PET-OMAD-S (machine-learned potential) predicts that ScInO3 in R3c (-4.5% biaxial strain in the (0001) plane) has a mean atomic volume of 11.7 Å^3/atom.
PBE predicts that CsAg$_3$O$_2$ in P$\bar{3}$m1 ((0001) biaxial strain, ε$_∥$ = +1.6%, ε$_⊥$ = 0) has an energy relative to the unstrained structure of 1.506 meV atom⁻¹ and an average in-plane stress (tensile positive) of 0.578 GPa.
HSE06@PBE gives Hf3SnO8 in Amm2 (+3.6% biaxial strain in the (001) plane) a calculated direct gap E$_g$,dir of 3.971 eV.
SevenNet-0 (machine-learned potential) predicts that Ge$_{11}$Sn in Cm (remark: without LO-TO splitting) has a highest phonon wavenumber at q = 0 (without LO–TO splitting) of 203 cm-1.
PET-OMAD-S (machine-learned potential) gives ordered CdS$_{0.5}$Se$_{0.5}$ in Cm (ordered, space group Cm, 56% unlike pairs) an energy per atom referenced to the Cm-ordered phase with 44% unlike pairs of -1.540 meV atom⁻¹.
PBE gives ordered Sn$_{0.125}$Si$_{0.375}$Ge$_{0.5}$ in Cc a calculated band-gap energy of 0.00 eV.
PBE predicts that La2FeAlO6 in Fm-3m (remark: not the ground state) has a mean atomic volume of 11.1 Å^3/atom.
CHGNet 0.3.0 (machine-learned potential) predicts that LuPb$_2$SbO$_6$ in P4/mmm has a mean atomic volume of 14.6 Å^3/atom.
PBE0 gives cassiterite (tin dioxide) a calculated band-gap energy of 3.10 eV. In the lab, SnO2 (P42/mnm) shows a band gap of 3.6 eV (bulk).
optB86b-vdW gives zinc germanium nitride (ZnGeN$_2$) in P$\bar{6}$m2 a formation energy from the elements of 0.60 eV atom⁻¹.
r2SCAN predicts that praseodymium cuprate (Pr$_2$CuO$_4$) in I4/mmm (remark: 4f moments left out) has a magnetic moment per atom of 0.01 Bohr magnetons per atom.
r2SCAN gives L12 Pt$_3$Mn in Pm$\bar{3}$m a magnetic moment per atom of 1.16 Bohr magnetons per atom. Experimentally, it has a saturation moment per atom of 1.03 μB (Cu3Au type, 77 K).